First-principles data

| Compound | Case | Theory | Remark | Result |
|---|---|---|---|---|
| pristine Co(0001) | Co atom (bonded to 2 C, and to 4 Co of the surface) of intact adsorbed CoCp2, coverage 1.19 per nm² | r2SCAN on r2SCAN+rVV10 geometries | partly dissociated, with a bond stretched by over 18%; at best metastable, as a reacted form is lower | Bader charge of Co (ground state) 0.44 e; Bader charge of Co (with the core hole, counting its charge) 0.25 e; local spin moment of Co (ground state) 1.96 μB; local spin moment of Co (with the core hole) 0.53 μB; adsorbate's gain of Bader electrons with the core hole (which overstates the charge transfer) 1.10 |
| reactant complex of the gas-phase oxidative addition RhCp(CO) + PH3 → RhH(PH2)Cp(CO) | singlet | r2SCAN-D4//ωB97X-D3(BJ) | not checked against measurements | enthalpy at 298 K relative to the separated reactants -209.9 kJ/mol |
| A-La$_{2}$O$_{3}$ | iron replacing lanthanum, charge +3, spin 2, about C1 symmetry, nucleus: O with 5 La at 2.61 to 2.81 Å and 4 O at 2.87 to 2.95 Å, 3.43 Å from the atom with the most spin | PBEsol on HSE06 geometries | this charge is never the stable one; a lower, rearranged state exists; not a gapped ground state in this method | isotropic ¹⁷O hyperfine coupling a -5.46 MHz; axial ¹⁷O hyperfine coupling b (A∥ = a + 2b) -21.5 MHz; quadrupole coupling eQVzz/h of ¹⁷O -9.79 MHz; net spin on the atom (in its Voronoi cell) 0.622 electrons |
| lone Os ad-atom directly on GaN(10$\bar{1}$0), with no layer in between | - | rev-vdW-DF2 | the same calculation in r2SCAN+rVV10 missed its lab check on metal adatoms; the adatom is metastable, as it's lower once it enters or rearranges the surface; functionals disagree on its spin | adsorption energy from the free atom (negative if bound) -4.003 eV |